Simulation summary

When an O atom (bonded to 2 In and 1 Ga; 3.74 Å from the defect) at interstitial H (charge -1; as H on metal; nearest metals Ga at 1.5 Å, Ga at 2.5 Å, Ga at 2.6 Å, Zn at 3.2 Å and Ga at 3.4 Å) in low-density a-InGaZnO4 model with ρ = 5.53 g·cm⁻³ is calculated with LAK on r2SCAN geometries (remark: such values missed their lab check; a learned potential made the glass; usually not the lowest form at this charge; includes a lasting rearrangement of the glass), the quadrupole coupling C_Q of ¹⁷O is 4.97 MHz.